Calculated properties

DFT-PBEsol gives RuAl$_2$B$_2$ (P4/mbm) a formation enthalpy of -0.33 eV per atom.

mBEEF gives Hf4TaS9Te (P3m1) (remark: doubtful: it includes the strain energy of another functional's geometry) a formation enthalpy of -1.44 eV per atom.

SevenNet-0 (machine-learned potential) predicts that Al$_5$P$_2$BiSb$_2$ (R3m) has a formation enthalpy of -0.24 eV per atom.

DFT-r2SCAN gives Sr2PtNiO6 (R-3) a formation enthalpy of -1.74 eV per atom.

DFT (LDA) gives ordered Cd$_{0.5}$Zn$_{0.5}$Se$_{0.75}$Te$_{0.25}$ (P3m1) (remark: doubtful: it includes the strain energy of another functional's geometry) a formation enthalpy of -0.41 eV per atom.

SOGGA predicts that Pt$_4$CoRuCu$_8$ (P2/m) (remark: doubtful: it includes the strain energy of another functional's geometry) has a formation enthalpy of 0.01 eV per atom.

DFT-r2SCAN predicts that Sr2HgSn (Pm-3m) has a formation enthalpy of -0.67 eV per atom.

PET-OMat-S (machine-learned potential) predicts that PrNiSi (P4/nmm) has a formation enthalpy of -0.69 eV per atom.

DFT-r2SCAN predicts that BaTiPb2O6 (F-43m) has a formation enthalpy of -2.23 eV per atom.

vdW-DF-cx gives Mg$_3$Pd$_4$Hg$_2$ (P$\bar{3}$m1) (remark: doubtful: it includes the strain energy of another functional's geometry) a formation enthalpy of -0.46 eV per atom.

mBEEF predicts that Bi$_8$TeSe$_3$O$_2$ (Pm) (remark: doubtful: it includes the strain energy of another functional's geometry) has a formation enthalpy of -0.31 eV per atom.

vdW-DF2 gives AuS$_2$TaO$_7$ (Cmcm) (remark: doubtful: it includes the strain energy of another functional's geometry) a formation enthalpy of -1.55 eV per atom.

vdW-DF gives HfZn$_3$AlGa$_2$ (C2/c) (remark: doubtful: it includes the strain energy of another functional's geometry) a formation enthalpy of -0.15 eV per atom.

DFT-r2SCAN predicts that calcium peroxide (Pa$\bar{3}$) has a formation enthalpy of -2.14 eV per atom. Measurements on CaO2 (CaC2 type, I4/mmm) find a formation enthalpy of -157.5 kcal/mol, or -2.277 eV/atom (298 K).

DFT (LDA) gives ordered Al$_{1.5}$Ga$_{0.5}$S$_2$Te (Cm) (remark: doubtful: it includes the strain energy of another functional's geometry) a formation enthalpy of -0.78 eV per atom.

DFT-HSE06 gives SrLaLiSTe$_2$ (Cmcm) (remark: doubtful: it includes the strain energy of another functional's geometry) a formation enthalpy of -1.82 eV per atom.

r2SCAN+D3(BJ) gives Mg$_2$Sc$_2$S$_3$Te$_2$ (P$\bar{3}$m1) a formation enthalpy of -1.44 eV per atom.

PET-MAD-S 1.6 (machine-learned potential) predicts that TaNb2Mo3 (P2/m) has a formation enthalpy of -0.06 eV per atom.

DFT-HSE06 gives Au$_2$Ga (Fm$\bar{3}$m) a formation enthalpy of -0.08 eV per atom.

DFT-PBEsol predicts that ordered Sr$_2$Sn$_{0.75}$Ge$_{0.25}$P$_2$ (P1) has a formation enthalpy of -0.84 eV per atom.

r2SCAN+rVV10 predicts that Ta$_2$NbMoSe$_8$ (Pmm2) has a formation enthalpy of -0.89 eV per atom.

vdW-DF predicts that C$_{16}$H$_{28}$CuN$_2$O$_2$ (C2/c) (remark: doubtful: it includes the strain energy of another functional's geometry) has a formation enthalpy of -0.18 eV per atom.

PET-OMAD-S (machine-learned potential) predicts that Mg$_4$Sn$_3$S$_7$ (Imm2) has a formation enthalpy of -0.99 eV per atom.

DFT-r2SCAN predicts that Sc$_5$PdSi$_4$ (P4/mmm) (remark: doubtful: the cell's symmetry or starting geometry may have kept it from a lower structure) has a formation enthalpy of -0.56 eV per atom.

PET-MAD-S 1.6 (machine-learned potential) gives Hf$_2$NbVN$_4$ (P$\bar{1}$) (ordering with P$\bar{1}$ symmetry, 80% of pairs unlike) a formation enthalpy of -1.57 eV per atom.

SG4 predicts that PbCuSbTe$_3$ (P2$_1$/m) has a formation enthalpy of -0.15 eV per atom.

DFT-PBEsol predicts that NaLaRuH6 (F-43m) has a formation enthalpy of -0.55 eV per atom.

DFT-HSE06 gives LiAuZn$_2$Ge (I4mm) a formation enthalpy of -0.15 eV per atom.

rSCAN gives Hf5Zn3 (P4/mmm) (remark: doubtful: it includes the strain energy of another functional's geometry) a formation enthalpy of -0.21 eV per atom.

OFR2 gives Sc$_2$PtAl$_4$Pb$_2$ (I4/mmm) (remark: doubtful: it includes the strain energy of another functional's geometry) a formation enthalpy of -0.51 eV per atom.

SevenNet-l3i5 (machine-learned potential) predicts that Ti$_2$FeIrCo$_2$Al$_2$ (P$\bar{4}$m2) has a formation enthalpy of -0.75 eV per atom.

DFT-r2SCAN gives Sn$_8$Si$_7$C (R3m) a formation enthalpy of 0.33 eV per atom.